1. gas-phase dissociative ionization e⁻ + Hf(EtCp) → Hf⁺ + EtCp + 2 e⁻: r2SCAN-D4//ωB97X-D3(BJ) (remark: not checked against measurements; an atom's spin-orbit lowering may be too small) thermochemical onset at 0 K 10.75 eV
2. H-terminated Si<sub>0.5</sub>Ge<sub>0.5</sub>(100)-(2×1) (one H per dimer atom) after adsorption of 13.1 O atoms/nm², removal of one surface atom as SiO(g), 1.23 nm^2 surface supercell: RPBE//r2SCAN+rVV10 (remark: not checked against measurements; a rebuilt layer, which a real surface needn't reach; an upper bound; one random arrangement of the alloy) ΔE<sub>rem</sub> (minimum over sites found, any ligands supplied by the surface) 4.36 eV